Calculations on grain boundary diffusion of Sb along the Σ5 (210)[001] symmetric tilt grain boundary in fcc Ir with r2SCAN (remark: this method missed its lab check) yield an energy penalty for substitutional occupancy by Sb relative to its most stable state there of 0.00 eV, an energy of the Sb_Ir–v_Ir pair above the most favourable Sb configuration there of 0.20 eV and a relative energy of the Sb interstitial or interstitialcy, referenced to the most stable Sb state there of 1.91 eV.